LDA run on (001)-oriented SrTiO3/SrHfO3 perovskite superlattice, 3+1 cation planes per period, relaxed, P1c1, pseudocubic a ≤ b, single-domain at 0 K, no strain relaxation under field (remark: the same calculation in r2SCAN+rVV10 missed its lab check; functionals disagree on how polar it is; the cell is polar, so this may be a frozen ferroelectric's response; omits the quantum motion that keeps real SrTiO3 non-polar) finished: lowest principal static permittivity = 86.1, middle principal static permittivity = 214, highest principal static permittivity = 234
LDA run on perovskite BaTiO3 with 1 Y for Ba and 1 Al for Ti in 8 formula units, one quasi-random cell, stress-free, space group Cm, pseudocubic axes a ≤ b ≤ c, single domain at 0 K and fixed strain (remark: the same calculation in r2SCAN+rVV10 missed its lab check; the cell is polar, so this may be a frozen ferroelectric's response) finished: lowest principal static permittivity = 43.3, middle principal static permittivity = 148, highest principal static permittivity = 248
PBEsol run on anatase-phase TiO2 in which 1 Al and 1 V replace Ti atoms in a cell of 16 formula units, lowest-energy ordering found, zero-stress cell, space group Pm, a and b of the ideal anatase cell chosen so that a ≤ b, single domain at 0 K under fixed strain (remark: the same calculation in r2SCAN+rVV10 missed its lab check; the cell is polar, so this may be a frozen ferroelectric's response) finished: lowest principal static permittivity = 30.9, middle principal static permittivity = 53.2, highest principal static permittivity = 68.4
r2SCAN+rVV10 with PBEsol's Born charges and ε∞ run on perovskite BaTiO3 with 2 Ba replaced by Bi and 2 Ti by Sc in a supercell of 8 formula units, 1 SQS, σ = 0, Cm, apc ≤ bpc ≤ cpc, monodomain, 0 K, clamped lattice (remark: this method missed its lab check; the cell is polar, so this may be a frozen ferroelectric's response) finished: lowest principal static permittivity = 18.3, middle principal static permittivity = 57.0, highest principal static permittivity = 86.9
PBEsol run on rutile TiO2 codoped with 1 La_Ti and 1 Cl_O per 16 f.u., most stable configuration found, fully relaxed cell, monoclinic Cm, parent rutile axes with a ≤ b, monodomain, constant strain, T = 0 K (remark: the same calculation in r2SCAN+rVV10 missed its lab check; the rutile cell can't hold a distortion that may lower it; a very soft mode makes the permittivity uncertain along one axis; functionals disagree on whether it's polar; the cell is polar, so this may be a frozen ferroelectric's response; its symmetry isn't settled; undoped rutile TiO2 comes out much too soft) finished: lowest principal static permittivity = 30.6, middle principal static permittivity = 99.2, lower bound on the highest principal static permittivity = 230